{"formula": "HfO₂", "sg": "#14", "case": "baddeleyite-type, a < b < c setting, β = 100°, relaxed (pure) shear on the (011)[100] slip system", "xc": "r2SCAN meta-GGA", "remark": "this method missed its lab check; the functionals may not fail in the same way", "theoretical shear strength normalised by the shear modulus": 0.101}